Computed values

According to r2SCAN meta-GGA, a neutral Nb vacancy (site 1 of 2) in TiNb2Mo2N5 (P3m1) (40-atom cell, from the pure elements) (remark: doubtful: it includes the strain energy of another functional's geometry) has an E_f of 2.98 eV.
At the DFT-LDA level, a neutral Ga vacancy (site 1 of 3) in Ga3Al3NAs5 (Pmm2) (24-atom cell, from the pure elements) (remark: doubtful: it includes the strain energy of another functional's geometry) shows an E_f of 3.56 eV.